1. cuprite (Cu2O), substitutional magnesium impurity at the copper site (Mg_Cu), charge +1, atom: Cu with 2 O at 2.03 to 2.04 Å and 4 Cu at 2.32 to 2.62 Å, 2.8 Å from the defect: PBEsol ΔSCF on r2SCAN geometries (remark: such values missed their lab check, which had only other elements) ΔBE(Cu 2p) vs. defect-free bulk 0.42 eV
2. α-quartz SiO2 (P3221), C on Si's site next to interstitial Cu, charge +1, atom: Cu with 4 O at 2.06 to 2.14 Å and 1 C at 2.66 Å, part of the defect: PBEsol ΔSCF on r2SCAN geometries (remark: such values missed their lab check, which had only other elements) Cu 2p core-level binding energy shift relative to interstitial Cu in charge state +1 -0.50 eV